Simulation summary

## ThRu4P12 [Im-3]
DFT (r2SCAN) results
mean Th Bader volume: 19.9 Å³
mean Ru Bader volume: 14.8 Å³
mean P Bader volume: 15.3 Å³

## ScRhPdGa intermetallic [#119]
DFT (r2SCAN) results
mean Sc Bader volume: 9.6 Å³
mean Rh Bader volume: 19.3 Å³
mean Pd Bader volume: 18.5 Å³
mean Ga Bader volume: 13.8 Å³

## Mg2Co3Ga [P63/mmc]
DFT (r2SCAN) results
mean Mg Bader volume: 5.7 Å³
mean Co Bader volume: 17.9 Å³
mean Ga Bader volume: 17.9 Å³

## SrCrO(AsO4) [C2/c]
r²SCAN+U results
mean Sr Bader volume: 16.1 Å³
mean Cr Bader volume: 8.0 Å³
mean As Bader volume: 7.6 Å³
mean O Bader volume: 13.9 Å³

## RbTlGeOSeS [C2/m]
r²SCAN+rVV10 results
mean Rb Bader volume: 28.3 Å³
mean Tl Bader volume: 31.2 Å³
mean Ge Bader volume: 11.7 Å³
mean O Bader volume: 17.2 Å³
mean Se Bader volume: 37.1 Å³
mean S Bader volume: 33.4 Å³

## Na2NiPdF8 [Cmmm]
r²SCAN+U results
mean Na Bader volume: 7.8 Å³
mean Ni Bader volume: 10.0 Å³
mean Pd Bader volume: 10.5 Å³
mean F Bader volume: 15.2 Å³

## BaMgAs2 (barium magnesium arsenide) [#139]
r²SCAN+rVV10 results
mean Ba Bader volume: 27.6 Å³
mean Mg Bader volume: 6.4 Å³
mean As Bader volume: 36.2 Å³

## Tl3Cr2HfSe6 (thallium chromium hafnium selenide) [#12]
DFT (r2SCAN) results
mean Tl Bader volume: 30.1 Å³
mean Cr Bader volume: 11.1 Å³
mean Hf Bader volume: 13.3 Å³
mean Se Bader volume: 28.6 Å³

## YPO4 [#63]
DFT (r2SCAN) results
mean Y Bader volume: 12.3 Å³
mean P Bader volume: 2.7 Å³
mean O Bader volume: 14.4 Å³

## K2MgMo2O8·2H2O [P-1]
DFT (r2SCAN) results
mean K Bader volume: 19.1 Å³
mean Mg Bader volume: 4.8 Å³
mean Mo Bader volume: 11.3 Å³
mean O Bader volume: 17.7 Å³
mean H Bader volume: 1.7 Å³

## Mg3Ni20B6 (magnesium nickel boride) [#225]
DFT (r2SCAN) results
mean Mg Bader volume: 4.9 Å³
mean Ni Bader volume: 11.4 Å³
mean B Bader volume: 7.3 Å³

## Na21Ba14CaN6 (sodium barium calcium nitride) [#12]
DFT (r2SCAN) results
mean Na Bader volume: 47.3 Å³
mean Ba Bader volume: 41.5 Å³
mean Ca Bader volume: 11.5 Å³
mean N Bader volume: 20.7 Å³